Computed values

CHOH adsorbed on Ru(10-15) precovered with 1.8 (EtCp) per nm² (1.69 nm² cell) was studied in rev-vdW-DF2, where its smallest bond length between C of the adsorbate and Ru of the surface equals 2.04 angstrom, its d_C–H of the adsorbed species equals 1.11 angstrom, its d_C–O of the adsorbed species equals 1.39 angstrom and its d_O–H of the adsorbed species equals 0.99 angstrom.